Computed values

* CCHCHCCHO/Rh(211) adsorption system: rev-vdW-DF2 (remark: this method missed its lab check) ΔE_f (vs. CH4(g), H2O(g), H2(g)) 4.76 eV
* CH3CCHC/Ru(10-15) adsorption system: optB88-vdW//rev-vdW-DF2 (remark: the same calculation in rev-vdW-DF2 missed its lab check) formation energy referenced to gas-phase CH4 and H2 2.57 eV
* atomic O adsorbed on Mo(110) precovered with 2.7 CH2CHCH2 per nm², 1.12 nm² cell: r²SCAN+rVV10//rev-vdW-DF2 (remark: the same calculation in rev-vdW-DF2 missed its lab check on clean surfaces) formation energy referenced to gas-phase H2O and H2 -1.94 eV, change in adsorbate binding energy from the clean surface (positive = weakened, negative = strengthened) -0.03 eV
* N_O in low-density a-InGaZnO4 (5.24 g/cm³), O site with bonds to Ga (1.81, 1.86 Å) and Zn (2.00 Å) before defect formation, ε_F at the CBM, μ = ½E(N2) and ½E(O2): HSE06 (remark: a learned potential made the glass; not checked against measurements, and a related check on crystals missed; one site in one model) formation energy of the defect in the -1 charge state 4.40 eV